First-principles data

Within DFT-LDA, SrCaZn2Si2 (P-3m1) (remark: doubtful: it includes the strain energy of another functional's geometry) is found to have a formation energy of -0.47 eV/atom.
Ni2ZrMg (Amm2, #38) was studied in HSE06 hybrid DFT (remark: doubtful: it includes the strain energy of another functional's geometry), where its formation energy equals -0.24 eV/atom.
Within HSE06 hybrid DFT, Zn2Ti3O (P4_132, #213) is found to have a formation energy of -1.05 eV/atom.
Zn2AgPd (P4/mmm, #123) was studied in vdW-DF2 (remark: doubtful: it includes the strain energy of another functional's geometry), where its formation energy equals -0.16 eV/atom.
Within r2SCAN+D3(BJ)-ATM, Zn2GeSi2O8 (C2/m, #12) (remark: doubtful: it includes the strain energy of another functional's geometry) is found to have a formation energy of -2.21 eV/atom.
Within N12, keatite (SiO2) (P4_32_12, #96) is found to have a formation energy of -2.93 eV/atom. In the lab, SiO2 (α-quartz) shows a formation enthalpy of -910.7 kJ/mol, or -3.146 eV/atom (298 K, assessed for consistency with phase equilibria).
Ca4Rb2KCsAs4 (I4mm, #107) was studied in r2SCAN meta-GGA, where its formation energy equals -1.04 eV/atom.
Within SG4, CuAgCs2Br6 (I4/mmm, #139) is found to have a formation energy of -0.98 eV/atom.
Within DFT-LDA, a two-dimensional (2D) nanosheet of MoWS3Te (Pm, #6) (1L) (remark: doubtful: it includes the strain energy of another functional's geometry) is found to have a formation energy of -0.80 eV/atom.
MgGe2O5 (Pbam) was studied in SevenNet-0 (machine-learned potential), where its formation energy equals -1.93 eV/atom.
Within DFT (PBEsol), Pb5SnSeTe3S2 (Pm, #6) is found to have a formation energy of -0.39 eV/atom.
Ru9ZrHf2C3 (P-3m1, #164) was studied in SevenNet-l3i5 (machine-learned potential), where its formation energy equals -0.37 eV/atom.
Within r2SCAN+SOC, Ag2Ta3 (I4/mmm, #139) (remark: doubtful: it includes the strain energy of another functional's geometry) is found to have a formation energy of 0.15 eV/atom.
GaAgSc (Immm, #71) was studied in r2SCAN meta-GGA, where its formation energy equals -0.44 eV/atom.
Ca2Mg3ZnIn (P-1) was studied in r2SCAN meta-GGA, where its formation energy equals -0.24 eV/atom.
Within r2SCAN+D4, ordered In0.2Ga0.8Sb (Imm2, #44) (remark: doubtful: it includes the strain energy of another functional's geometry) is found to have a formation energy of -0.20 eV/atom.
A two-dimensional (2D) nanosheet of RhMnCl6 (C2, #5) (1L) was studied in DFT-LDA (remark: doubtful: it includes the strain energy of another functional's geometry), where its formation energy equals -0.91 eV/atom.
Within r2SCAN meta-GGA, Ag3Pt2Sc2Hf (Amm2, #38) is found to have a formation energy of -0.70 eV/atom.
Within WC, Pd3ScYMg (I4/mmm, #139) is found to have a formation energy of -0.84 eV/atom.
Within DFT-LDA, Al2PdPt2Zr3Mg (Amm2, #38) (remark: doubtful: it includes the strain energy of another functional's geometry) is found to have a formation energy of -0.87 eV/atom.
HgCd2SeTe2 (Cmc2_1, #36) was studied in HSE06 hybrid DFT, where its formation energy equals -0.52 eV/atom.
Within MS0, Ti8O15 (P-1, #2) (remark: doubtful: it includes the strain energy of another functional's geometry) is found to have a formation energy of -3.27 eV/atom. In experiments on Ti8O15 (P-1), the formation enthalpy is -7105 kJ/mol (298 K).
FePSe (P2_1/c, #14) was studied in DFT (PBEsol), where its formation energy equals -0.51 eV/atom.
Within r2SCAN+SOC, InPd12Sc3 (P4/mmm, #123) (remark: doubtful: it includes the strain energy of another functional's geometry) is found to have a formation energy of -0.78 eV/atom.
Within r2SCAN+rVV10, Mn3Al9Si (P63/mmc) is found to have a formation energy of -0.26 eV/atom.
Bi4Ga3InBa4 (P3m1, #156) was studied in DFT-LDA (remark: doubtful: it includes the strain energy of another functional's geometry), where its formation energy equals -0.69 eV/atom.
Within BEEF-vdW, Cu2Ni7 (P-62m, #189) (remark: doubtful: it includes the strain energy of another functional's geometry) is found to have a formation energy of 0.11 eV/atom.
Within PET-OMat-S (machine-learned potential), Ni2CoW (I4/mmm, #139) is found to have a formation energy of -0.07 eV/atom.
ordered InAs0.5Sb0.5 (I-42d, #122) was studied in r2SCAN+SOC (remark: doubtful: it includes the strain energy of another functional's geometry), where its formation energy equals -0.31 eV/atom.
Within DFT-LDA, MgBaF4 (Cmc2_1, #36) (remark: doubtful: it includes the strain energy of another functional's geometry) is found to have a formation energy of -3.92 eV/atom.
Within DFT-LDA, NaLi3H4Se4 (P2) (remark: doubtful: it includes the strain energy of another functional's geometry) is found to have a formation energy of -0.65 eV/atom.
Within HSE06+D3(BJ), Nb2CSTe (P3m1, #156) (remark: doubtful: it includes the strain energy of another functional's geometry) is found to have a formation energy of -0.89 eV/atom.